Computed values

compound	space group	functional	ρ_calc [g/cm3]	E_hull (compound itself excluded from the hull) [meV/atom]	cohesion energy [eV atom⁻¹]	total DOS at the Fermi energy [per eV per atom]
Pt1 Sn1 Th1	Pnma, No. 62	r²SCAN	12.90	135	5.98	0.36